Computed values

crystal, space group, theory, electron mass parallel to the b-axis [m_e], electron effective mass along the c axis [m_e], electron effective mass me* along the a direction [m_e]
SrTeS3, "Pnma, #62", r²SCAN+rVV10, 0.43, 0.92, 3.0